Calculated properties

At the r2SCAN+rVV10 on r2SCAN geometries level, the recoil ejection of GeH2 from the surface of dimerized Si₀.₅Ge₀.₅(100) (2×1) precovered with one H per dimer atom and loaded with an additional 2.4 HCl per nm² (kick along the outward normal to the group GeH2 as a whole, which has 2 Ge-Ge bonds to the surface and whose Ge lies 3.11 Å below the highest atom, 1.22 nm² cell at 0 K) (remark: not checked against measurements) shows an energy to remove a neutral GeH₂ fragment to infinity without any relaxation of 4.46 eV. According to PBEsol on r2SCAN geometries, the recoil ejection of H from the surface of Si(100)-(2×1), with one OH and one H on each dimer, and every OH on the same side of the row (kick along the outward normal to the H atom, which has 1 H-O bond to the surface and is outermost, 1.18 nm² cell at 0 K) (remark: the same calculation in r2SCAN missed its lab check on differences between elements' cohesive energies) has a frozen-geometry removal energy E_rem of neutral H of 4.51 eV. At the RPBE on r2SCAN geometries level, the recoil ejection of C from the surface of bare WC(0001), ending in W (kick along the outward normal to the C atom, which has 6 C-W bonds to the surface and lies 1.35 Å below the highest atom, 0.88 nm² cell at 0 K) (remark: not checked against measurements) shows a frozen-geometry removal energy E_rem of neutral C of 9.75 eV. At the r2SCAN+rVV10 on r2SCAN geometries level, the recoil ejection of O from the surface of rearranged form of α-cristobalite SiO2(101) with NH2 (kick along the outward normal to the O atom, which has 2 O-Si bonds to the surface and lies 2.29 Å below the highest atom, 1.63 nm² cell at 0 K) (remark: not checked against measurements) shows a frozen-geometry removal energy E_rem of neutral O of 9.54 eV. At the r²SCAN level, the recoil ejection of TiO from the surface of O/TiN(100) at a coverage of 1.4 atoms/nm² on the initially bare surface (kick along the outward normal to the group TiO as a whole, which has 5 Ti-N bonds to the surface and whose Ti lies 1.66 Å below the highest atom, 0.71 nm² cell at 0 K) (remark: not checked against measurements) shows an energy to remove a neutral TiO fragment to infinity without any relaxation of 7.71 eV. At the RPBE on r2SCAN geometries level, the recoil ejection of Cl from the surface of hydroxylated monoclinic HfO2(-111), with 2.3 terminal OH and 2.3 bridging OH per nm², then modified (OH replaced by Cl: 3.1 per nm²) (kick along the outward normal to the Cl atom, which has 2 Cl-Hf bonds to the surface and lies 0.28 Å below the highest atom, 1.31 nm² cell at 0 K) (remark: not checked against measurements) shows a frozen-geometry removal energy E_rem of neutral Cl of 5.12 eV. According to RPBE on r2SCAN geometries, the recoil ejection of O from the surface of W(110), with half a layer of O in threefold hollows (2×1) (kick along the outward normal to the O atom, which has 3 O-W bonds to the surface and is outermost, 1.13 nm² cell at 0 K) (remark: the same calculation in r2SCAN missed its lab check on differences between elements' cohesive energies) has a frozen-geometry removal energy E_rem of neutral O of 6.83 eV. At the PBEsol on r2SCAN geometries level, the recoil ejection of N from the surface of F- and NH-containing amorphous Si₃N₄ after atomic rearrangement (kick along the outward normal to the N atom, which has 3 N-Si bonds to the surface and lies 1.35 Å below the highest atom, 1.16 nm² cell at 0 K) (remark: not checked against measurements; a learned potential made the glass) shows a frozen-geometry removal energy E_rem of neutral N of 9.93 eV. According to PBEsol on r2SCAN geometries, the recoil ejection of O from the surface of bare α-Al2O3(0001) (kick along the outward normal to the O atom, which has 3 O-Al bonds to the surface and lies 0.14 Å below the highest atom, 1.37 nm² cell at 0 K) (remark: not checked against measurements) has a frozen-geometry removal energy E_rem of neutral O of 9.47 eV. According to r²SCAN, the recoil ejection of Cl from the surface of (111) surface of copper, initially bare, with 4.6 chlorine atoms added per square nanometer (kick along the outward normal to the Cl atom, which has 3 Cl-Cu bonds to the surface and is outermost, 0.66 nm² cell at 0 K) (remark: this method missed its lab check on differences between elements' cohesive energies) has a frozen-geometry removal energy E_rem of neutral Cl of 3.46 eV.